DFT results

- gas-phase formation of SnH₂Cl₂ and HCl from SnHCl₃ and H₂ by protonolysis: ωB97X-D3(BJ) entropy of activation at 298 K with respect to the free reactants (singlet channel, 1 bar standard state) -102.4 J/(mol K), ΔE_ZPE (singlet TS minus separated reactants) 7.0 kJ/mol
- gas-phase ligand exchange between Rh(C₂H₅)₂Cl and Zn(C₂H₅)₂ to form Rh(C₂H₅)₃ and Zn(C₂H₅)Cl: ωB97X-D3(BJ) entropy of activation at 298 K with respect to the free reactants (singlet channel, 1 bar standard state) -221.4 J/(mol K), ΔE_ZPE (singlet TS minus separated reactants) 9.1 kJ/mol
- the gas-phase protolysis TaClI4 + HCl → TaCl2I3 + HI: ωB97X-D3(BJ) entropy of activation at 298 K with respect to the free reactants (singlet channel, 1 bar standard state) -142.4 J/(mol K), ΔE_ZPE (singlet TS minus separated reactants) -4.7 kJ/mol
- the gas-phase oxidative addition RhCl3 + H2S → RhH(SH)Cl3: ωB97X-D3(BJ) (remark: a ground state's spin is unsure) entropy of activation at 298 K with respect to the free reactants (singlet channel, 1 bar standard state) -161.3 J/(mol K), ΔE_ZPE (singlet TS minus separated reactants) 6.6 kJ/mol
- gas-phase reaction of IrCl(CO)₃ with SiH₂Cl₂ giving the oxidative-addition product Ir(SiH₂Cl)Cl₂(CO)₃: ωB97X-D3(BJ) entropy of activation at 298 K with respect to the free reactants (singlet channel, 1 bar standard state) -180.5 J/(mol K), ΔE_ZPE (singlet TS minus separated reactants) 3.1 kJ/mol
- gas-phase protolysis Ru(CH3)Cp(CO)2 + HCOOH → Ru(HCOO)(CH3)(CO)2 + CpH: ωB97X-D3(BJ) (ωB97X-V for some structures) entropy of activation at 298 K with respect to the free reactants (singlet channel, 1 bar standard state) -177.2 J/(mol K), ΔE_ZPE (singlet TS minus separated reactants) -11.8 kJ/mol
- gas-phase reaction Ru(dmbd)(CO)2 + Si(CH3)(OSiH3)3 → Ru(Si(OSiH3)3)(dmbd)(CH3)(CO)2, second reactant: a molecular model of a methyl; surface modeled: a low-k organosilicate; dmbd: 2,3-dimethylbutadiene: ωB97X-D3(BJ) entropy of activation at 298 K with respect to the free reactants (singlet channel, 1 bar standard state) -239.3 J/(mol K), ΔE_ZPE (singlet TS minus separated reactants) 7.9 kJ/mol
- the gas-phase ligand exchange SiH(CH3)2(N(CH3)2) + AlH3 → SiH2(CH3)(N(CH3)2) + AlH2(CH3): ωB97X-D3(BJ) entropy of activation at 298 K with respect to the free reactants (singlet channel, 1 bar standard state) -170.4 J/(mol K), ΔE_ZPE (singlet TS minus separated reactants) 15.9 kJ/mol
- gas-phase abstraction Co(EtCp)2 + H → Co(cyclo[C(CHCH3)CHCHCHCH])(EtCp) + H2: ωB97X-D3(BJ) S(TS) − S(separated reactants) at 298 K and 1 bar on the triplet path -92.2 J/(mol K), zero-point energy contribution to the activation enthalpy relative to the separated reactants on the triplet pathway -7.2 kJ/mol
- the gas-phase protolysis ZrCl4 + CH3CH2OH → Zr(CH3CH2O)Cl3 + HCl: ωB97X-D3(BJ) entropy of activation at 298 K with respect to the free reactants (singlet channel, 1 bar standard state) -154.5 J/(mol K), ΔE_ZPE (singlet TS minus separated reactants) -9.5 kJ/mol